Simulation summary

Q: What does PET-OMat-S (machine-learned potential) give for PtRh2Mn3 in P-3m1?
A: The formation energy is -0.3 eV/atom.

Q: What does optB86b-vdW give for RaAs2O6 in P-31m (remark: doubtful: it includes the strain energy of another functional's geometry)?
A: The formation energy is -1.9 eV/atom.

Q: What does DFT-r2SCAN give for ScCaSb in I4/mmm?
A: The formation energy is -1.0 eV/atom.

Q: What does r2SCAN+rVV10 give for Pb3Sn2SeTe4 in Imm2?
A: The formation energy is -0.4 eV/atom.

Q: What does DFT-HSE06 give for Al2La2Se in R-3m (remark: doubtful: it includes the strain energy of another functional's geometry)?
A: The formation energy is -1.3 eV/atom.

Q: What does DFT-HSE06 give for Cu5Al2Si in I4/mmm (remark: doubtful: it includes the strain energy of another functional's geometry)?
A: The formation energy is -0.1 eV/atom.

Task: estimate the SevenNet-0 (machine-learned potential) result for SnIn7Cd in Fmm2.
Answer: formation energy 0.0 eV/atom

Q: What does MS-B86bl give for W3Hf3C4Si2 in P3m1 (remark: doubtful: it includes the strain energy of another functional's geometry)?
A: The formation energy is -0.3 eV/atom.

Q: What does rVV10 give for LaY3Zn3Ga in R3m (remark: doubtful: it includes the strain energy of another functional's geometry)?
A: The formation energy is -0.4 eV/atom.

Q: What does DFT (LDA) give for ZnCdMgS3 in Cm (remark: doubtful: it includes the strain energy of another functional's geometry)?
A: The formation energy is -1.0 eV/atom.

Task: estimate the DFT-r2SCAN result for Mn3Ir in Pm-3m (remark: doubtful).
Answer: formation energy -0.1 eV/atom

Task: estimate the PET-OMat-S (machine-learned potential) result for MoW2NbS8 in Pm (remark: doubtful: it includes the strain energy of another functional's geometry).
Answer: formation energy -0.9 eV/atom